Computed values

compound  space group  theory  average volume per atom [A^3/atom]
tetragonal AgNi2AlTe4  I-42m  MACE-MPA-0 (machine-learned potential)  27